Computed values

## rhombohedral TiBaO3, Au incorporated on the Ti sublattice
DD-RSH-CAM results
shortest Au–O bond length, q = -3: 2.25 Å
distance of the Au atom from the lattice site, charge -3: 0.01 Å